Task: estimate the r²SCAN + T-matrix and Boltzmann transport result for Cu at an interstitial site in diamond (C) (charge -2, 1 unpaired electron, no free-carrier scattering) (remark: this method missed its lab check on dopants that give free carriers; leaves out scattering by the defect's spin or reorientation).
Answer: defect concentration at which κ_latt(300 K) is 10% below its defect-free value 8.1e+17 per cm³ and defect concentration at which κ_latt(300 K) is 50% below its defect-free value 1e+19 per cm³

Q: What does PBE0-D3(BJ)//ωB97X-D3(BJ) give for the gas-phase dissociative electron attachment e⁻ + YH(NEtMe)2 → Y(NEtMe)2⁻ + H (remark: not checked against measurements)?
A: The minimum energy thermochemically required for the reaction at 0 K is 2.31 eV.

Task: estimate the r²SCAN ΔSCF on r²SCAN+rVV10 geometries result for a surface Mo atom (bonded to 10 Mo, and to 2 C of the adsorbate; 0.1 Å above the adsorbate-free surface's top heavy atom; one of 3 alike) beside intact adsorbed NiCp2 on bare Mo(110) (coverage 0.89 per nm²) (remark: its lab check passed, but had no case like this; partly dissociated, with a bond stretched by over 18%; at best metastable, as a reacted form is lower).
Answer: BE(Mo 3d5/2) relative to the Fermi edge with single-line experimental calibration 227.78 eV, binding energy offset of the molybdenum 3d5/2 photoemission peak from the substrate's own peak -0.11 eV, initial-state term of ΔE_B(Mo 3d5/2) relative to the substrate line -0.04 eV and final-state (screening) contribution to the Mo 3d5/2 binding energy shift from the substrate line -0.07 eV

Task: estimate the ωB97M-V/SMD//B3LYP-D4 with 12 explicit outer waters plus a DLPNO-CCSD(T) correction found without them result for the protolytic equilibrium [B(C3H3O4)(OH)2(H2O)] ⇌ H⁺ + [B(C3H2O4)(OH)2]⁻ + H2O in aqueous medium (ligand, in any protonation state: malonate) (remark: the same calculation in ωB97M-V/SMD missed its lab check; the method's mean absolute error on like measurements is 1.9 log units).
Answer: ionisation constant pKa at 25 °C -3.3

Task: estimate the r2SCAN result for an extra F atom in amorphous Ta75Si25 (in one cell, at the highest saddle of the easiest endless path, with nearby atoms Ta 2.08, Ta 2.11, Ta 2.16, Ta 2.63 Å away, without zero-point energy) (remark: not checked against measurements; for H in metallic glasses such barriers are mostly above the measured ones; a learned potential made the glass).
Answer: per-atom permeation barrier relative to gaseous F2 -0.66 eV and diffusivity activation energy (E_a) 1.68 eV

Q: What does RPBE at r²SCAN's lattice give for the N–vacancy complex (N_O–V_O) in HfO2 in Pca21, no. 29 (charge +3, at a 3-fold site of O, C1 symmetry, local vibrational mode: the only one, mainly a stretch of O-N) (remark: its lab check passed, but had no case like this; may lie within the host's longitudinal optical band)?
A: The harmonic frequency is 815 cm⁻¹.

Task: estimate the r2SCAN result for interstitially incorporated Ga in amorphous Ru70Ta30 (relaxed from the largest voids, mean over sites) (remark: a learned potential made the glass).
Answer: q_Bader(Ga) at the lowest-barrier saddle point 0.06 e, Bader atomic volume of Ga at the saddle point of the lowest-barrier jump 12.6 Å3, magnetic moment of Ga at the saddle point of the lowest-barrier hop 0 Bohr magnetons and nearest-neighbor distance of Ga at the saddle point of the lowest-barrier hop 2.40 angstrom

Q: What does RPBE//rev-vdW-DF2 give for the reaction Ni(CH2CHCH2)2* → Ni(CH2CHCH2)(CH2CHCH)* + H* on Ni-terminated δ-Ni2Si(100) (axes b < a < c) precovered with 7.6 H per nm² (1.05 nm² cell) (remark: the layer rearranges into a higher form than its reference, and a lower one may exist; it binds differently on the clean surface)?
A: The difference in gas-referenced transition-state energy between the covered and clean surfaces (covered − clean) is 0.86 eV.

Q: What does r²SCAN+rVV10 give for the band of the antisymmetric deformation of CH3 bonded to C (12 modes per cell) at the reacting site after the step Si-H* + Mo(NtBu)2(NMe2)2 → Si-Mo(NtBu)2(NMe2)* + HNMe2 on H-passivated Si(100)-2×1 surface made up of H–Si–Si–H dimers (1.2 nm² cell) (remark: the product may have lower forms)?
A: The harmonic freq. (intensity-weighted avg.) is 1478 cm⁻¹ and the harmonic freq. (deuterated, H → D) is 1060 cm⁻¹.

Task: estimate the result of a collision-limit estimate on ωB97M-V//PBE0-D3(BJ) for the gas-phase reaction MoCl5(AsH3) → MoCl5 + AsH3 (remark: not checked against measurements).
Answer: upper limit of log10 k∞ (k∞ in s⁻¹) at 200 °C 12.8

Task: estimate the ωB97M-V//r²SCAN+rVV10 result for the etch step (*O)3SiF + HF(g) + HF(g) → (*O)2SiF2 + *OH + HF(g) (HF breaking the Si-O back bond, with a second HF as the proton's relay) on hydroxylated α-cristobalite SiO2(101) surface with a single-silanol density of 4.9 OH/nm² (1.63 nm² cell) (remark: not checked against measurements).
Answer: E_coads of both molecules before reaction (negative if bound) -1.14 eV, reaction energy from the separated reactants to the separated products 0.12 eV, most favorable ΔE_r among the sites examined, with reactants and products both at infinite separation -0.42 eV and final-state energy before desorption, relative to the separated reactants -0.25 eV

Task: estimate the r²SCAN+rVV10 result for a regular Si-N bond adjacent to the Si4O5N2/Si(001) interface (0.9 Å into the Si from interface 1, total charge 0, reaction: Si-N + H2 → Si-H + H-N) (remark: one path at one site in one model; not checked against measurements).
Answer: E_IS relative to neutral site + H2(g) 1.50 eV, relative energy of the transition state (zero: separated neutral site and H2 gas molecule) 2.95 eV and relative energy of the final state (zero: separated neutral site and H2 gas molecule) 0.79 eV